Calculated properties

Ta-W compound TaW in P4/nmm by optB88-vdW (remark: doubtful: it includes the strain energy of another functional's geometry) → ΔH$_f$ -0.09 eV per atom
ordered Hf$_{0.4}$Zr$_{0.6}$O$_2$ in C2/m by PBE (remark: doubtful: it includes the strain energy of another functional's geometry) → ΔH$_f$ -3.38 eV per atom
Sr2SnTiO6 in Pmm2 by PBEsol → ΔH$_f$ -2.76 eV per atom
lutetium gallium oxide LuGa$_3$O$_6$ in Cm by MACE-MPA-0 (machine-learned potential) → ΔH$_f$ -2.40 eV per atom
lutetium vanadium oxide LuVO$_4$ in P2$_1$ by PBE → ΔH$_f$ -2.76 eV per atom
Ta3WO8 in Cmmm by LAK (remark: doubtful: it includes the strain energy of another functional's geometry) → ΔH$_f$ -2.66 eV per atom
niobium platinum selenide NbPtSe$_4$ in P2/m by PBE+D3(BJ) → ΔH$_f$ -0.44 eV per atom
magnesium lead sulfide Mg$_3$PbS$_4$ in Pm$\bar{3}$m by PBE → ΔH$_f$ -1.05 eV per atom
Ge$_6$S$_5$Se in P2/m by PBEsol → ΔH$_f$ -0.29 eV per atom
tantalum chloride TaCl$_4$ in P4/mcc by PBEsol → ΔH$_f$ -1.32 eV per atom [experiment: TaCl4 (phase not stated): formation enthalpy -167.7 kcal/mol (298 K)]
CN₂Nb₂W in P3m1 by RPBE (remark: doubtful: it includes the strain energy of another functional's geometry) → ΔH$_f$ -0.64 eV per atom
PdSeS in Pca21 by rev-vdW-DF2 → ΔH$_f$ -0.31 eV per atom